Simulation summary

compound & space group & system & method & calculated E$_{gap}$ [eV] & measured \\
\hline
trigonal MnN$_{2}$Se$_{2}$ & P$\bar{3}$m1 & -1.5% biaxial strain in the (0001) plane & DFT (PBEsol) & 0.00 & - \\
β-GaS & - & +1.5% uniaxial strain along [11-20] & r2SCAN0 & 3.24 & unstrained GaS (P63/mmc): band gap = 2.5 eV \\